| compound | symmetry | functional | remark | κL,max/κL,min (r2SCAN+vdW, 300 K) | lowest directional κL at 300 K (r2SCAN+vdW) [W/(m K)] | r2SCAN BTE lattice thermal conductivity at 300 K, averaged over x, y and z [W/(m K)] |
|---|---|---|---|---|---|---|
| Cd2Sn2Bi3P | C2 | Boltzmann equation in r2SCAN+rVV10 | without scattering by electrons; metallic, and in good metals electrons carry most of the heat; the lattice part leaves out scattering by electrons, so may be too high | 1.2 | 0.83 | 0.94 |